Simulation summary

When a neutral missing Ga atom (v(Ga)) (site 3 of 5) in triclinic Ga5Al3P5As3 (space group #1) (32-site supercell, all Δμ = 0 relative to the elemental phases) is calculated with HSE06 (remark: doubtful: it includes the strain energy of another functional's geometry), the E_form is 3.0 eV.

We ran PET-OMat-S (machine-learned potential) on rhombohedral TiNb2Mo4Al (space group #166) and found that its E_form is -0.1 eV per atom.

We ran HSE06 on triclinic GaPTe2Se2 (space group #1) and found that its electron band mass is 0.63 m₀.

When a neutral O vacancy (site 1 of 3) in BiTeO3I (space group P21/c) (24-atom cell) is calculated with DD-r2SCANH, the calculated largest spacing between adjacent energy levels near the Fermi level is 3.130 eV and the calculated ε(lowest unoccupied) − ε(highest occupied) is 3.130 eV.